Q: What does r2SCAN+rVV10, with independent particles give for ZnZr₃O (No. 63)?
A: The Im(ñ) of the film at 193 nm is 1.75 and the film RI at 193 nm is 1.44.

Q: What does r2SCAN, with independent particles give for SnAg₃Mg₄ (No. 166)?
A: The Im(ñ) of the film at 193 nm is 1.46, the film RI at 193 nm is 0.55 and the absorber thickness for OD = 3 at λ = 193 nm is 81 nm.

Q: What does r2SCAN, with independent particles give for SnAl₂Au₂ (No. 194)?
A: The Im(ñ) of the film at 193 nm is 1.75, the film RI at 193 nm is 0.91 and the absorber thickness for OD = 3 at λ = 193 nm is 65 nm.

Task: estimate the r2SCAN, with independent particles result for MnTi (No. 221).
Answer: Im(ñ) of the film at 193 nm 2.24, film RI at 193 nm 0.69 and absorber thickness for OD = 3 at λ = 193 nm 51 nm

Task: estimate the r2SCAN+U with the gap of HSE06, with independent particles result for V₂SrO₅ (No. 59).
Answer: Im(ñ) of the film at 193 nm 0.50 and film RI at 193 nm 2.70

Task: estimate the r2SCAN with the gap of HSE06, with independent particles result for AlGaCu₂Se₂S₂ (No. 5).
Answer: Im(ñ) of the film at 193 nm 1.38 and film RI at 193 nm 2.74

Q: What does r2SCAN, with independent particles give for Bi₂MnY₆ (No. 189)?
A: The Im(ñ) of the film at 193 nm is 1.98 and the film RI at 193 nm is 1.38.

Task: estimate the r2SCAN, with independent particles result for YAuGa (Pnma).
Answer: Im(ñ) of the film at 193 nm 2.12, film RI at 193 nm 1.33 and absorber thickness for OD = 3 at λ = 193 nm 52 nm

Q: What does r2SCAN with the gap of HSE06, with independent particles give for AlGeTe (No. 166)?
A: The Im(ñ) of the film at 193 nm is 2.68 and the film RI at 193 nm is 1.36.

Task: estimate the r2SCAN, with independent particles result for Co (P4132).
Answer: Im(ñ) of the film at 193 nm 1.38 and film RI at 193 nm 1.22

Q: What does r2SCAN, with independent particles give for Sc₈As₄Se₃ (No. 12)?
A: The Im(ñ) of the film at 193 nm is 1.73 and the film RI at 193 nm is 1.66.

Q: What does r2SCAN, with independent particles give for Sr₂BaO (No. 227)?
A: The Im(ñ) of the film at 193 nm is 0.60 and the film RI at 193 nm is 0.92.

Q: What does r2SCAN, with independent particles give for PbGe₃ (No. 115)?
A: The Im(ñ) of the film at 193 nm is 2.28, the film RI at 193 nm is 0.77 and the absorber thickness for OD = 3 at λ = 193 nm is 50 nm.

Task: estimate the r2SCAN+U with the gap of HSE06, with independent particles result for 2H-CrCuO₂.
Answer: Im(ñ) of the film at 193 nm 1.32 and film RI at 193 nm 2.02

Task: estimate the r2SCAN, with independent particles result for Co₄Fe₃Ge₂ (No. 164).
Answer: Im(ñ) of the film at 193 nm 1.89 and film RI at 193 nm 2.04

Task: estimate the r2SCAN, with independent particles result for Ba4ZnO (Cmcm).
Answer: Im(ñ) of the film at 193 nm 0.78 and film RI at 193 nm 0.88